Computed values

We ran r2SCAN meta-GGA on CuFe₂O₄ (R3m) and found that its mass density is 5.43 g/cm³, its energy relative to competing phases is 81 meV/atom, its cohesion energy is 4.86 eV/atom and its DOS(EF) is 0.08 per eV per atom. Measurements on CuFe2O4 (spinel) find a density of 5.42 g/cm³ (293 K).

We ran r2SCAN+rVV10 on Li₂RuVO₆ (R3) and found that its mass density is 4.61 g/cm³ and its cohesion energy is 5.19 eV/atom.

We ran r2SCAN+rVV10 on KBa₂LaS₄ (Cmmm) and found that its mass density is 3.91 g/cm³, its energy relative to competing phases is 7 meV/atom and its cohesion energy is 5.06 eV/atom.

When AcMoBO₆ (P1) is calculated with r2SCAN+rVV10, the mass density is 5.91 g/cm³ and the cohesion energy is 6.58 eV/atom.

We ran rev-vdW-DF2 on hexagonal GeSb₄Te₇ and found that its mass density is 6.34 g/cm³ and its energy relative to competing phases is -7 meV/atom. In the lab, it shows a density of 6.503 g/cm³ (trigonal, calculated from lattice parameters).

When NaNi2AlO6 (C2/m) is calculated with r2SCAN+rVV10, the mass density is 4.40 g/cm³, the energy relative to competing phases is 53 meV/atom and the cohesion energy is 4.88 eV/atom.

We ran r2SCAN+rVV10 on GeP (P4/mmm) and found that its mass density is 4.86 g/cm³, its energy relative to competing phases is 121 meV/atom, its cohesion energy is 3.70 eV/atom and its DOS(EF) is 0.35 per eV per atom. In experiments on GeP (tetragonal high-pressure phase (distorted NaCl), quenched, I4mm), the density is 4.9 g/cm³ (X-ray density).

When MoRuGe (Pnma) (no spin) is calculated with r2SCAN meta-GGA, the mass density is 10.15 g/cm³, the cohesion energy is 5.34 eV/atom and the DOS(EF) is 0.79 per eV per atom.

We ran r2SCAN meta-GGA on Ca2FeMoO6 (R3) and found that its mass density is 4.72 g/cm³, its energy relative to competing phases is 32 meV/atom, its cohesion energy is 5.71 eV/atom and its DOS(EF) is 0.19 per eV per atom.

When Rb₂MnClF₄ (P4/mmm) is calculated with r2SCAN+U, the mass density is 2.84 g/cm³ and the energy relative to competing phases is 123 meV/atom.

We ran r2SCAN meta-GGA on MgSnN₂ (P4/mmm) and found that its mass density is 6.43 g/cm³, its cohesion energy is 3.95 eV/atom and its DOS(EF) is 0.087 per eV per atom.

We ran r2SCAN+rVV10 on Cs₃Lu₂Mg₂Cl₁₃ (C2) and found that its mass density is 3.58 g/cm³, its energy relative to competing phases is 51 meV/atom and its cohesion energy is 4.05 eV/atom.